First-principles data

We ran r2SCAN + Boltzmann transport with a constant mean free path on Ta2Be17 in R-3m, rhombohedral (r2SCAN structure) (remark: this method missed its lab check) and found that its apparent carrier density 1/(e·abs(⟨RH⟩)) at 295 K is 2.16 ×10²² cm⁻³ and its μH(295 K) per nm of mean free path is 1.87 cm² V⁻¹ s⁻¹.